Simulation summary

Task: estimate the r2SCAN+rVV10 result for a surface O atom (bonded to 3 Mo, and to Al of the adsorbate; 0.2 Å above the adsorbate-free surface's top heavy atom; one of 2 alike) beside reacted AlMe2Cl (split into CH3AlCl (on Mo and O) and CH3 (on Mo)) on Mo(110), with half a layer of O in threefold hollows (2×1) (coverage 0.89 per nm²) (remark: other products may be lower).
Answer: minimum O–Mo bond length 2.07 Å, largest bond length d(O–Mo) 2.30 Å and substrate–adsorbate bond distance d(O–Al) 1.81 Å